Simulation summary

formula	space group	method	remark	result
KNaRu2O6	C2/c	DFT-r2SCAN	not the ground state	θ_D from the mean sound velocity 214.1 K
Pd8InGa2	Immm	DFT-PBEsol	-	θ_D from the mean sound velocity 300.0 K
Na2CaBr4	C2/m	PET-OMat-S (machine-learned potential)	-	θ_D from the mean sound velocity 146.2 K
VMoSn3Te10	Cm	MACE-MPA-0 (machine-learned potential)	-	θ_D from the mean sound velocity 133.6 K
BaCa3Ge2	Pmc21	DFT-PBEsol	-	θ_D from the mean sound velocity 239.9 K
La2YIn3Se6	C2/m	DFT-PBEsol	-	θ_D from the mean sound velocity 208.8 K; hole effective mass (harmonic mean over directions) 0.249 mₑ
TiRhPtCu	P-1	DFT-r2SCAN	-	θ_D from the mean sound velocity 401.0 K
TaNb2Mo13	P4/mmm	DFT-r2SCAN	-	θ_D from the mean sound velocity 446.1 K
PbCdSnS3	P3m1	DFT-PBEsol	-	θ_D from the mean sound velocity 238.4 K
MgRuO3	P6322	DFT-PBEsol	-	θ_D from the mean sound velocity 531.4 K
MnCoPt6Pd2Ni2	Pm	MACE-MPA-0 (machine-learned potential)	-	θ_D from the mean sound velocity 302.3 K
Ca2PoTe	P4/mmm	GAM	-	θ_D from the mean sound velocity 199.0 K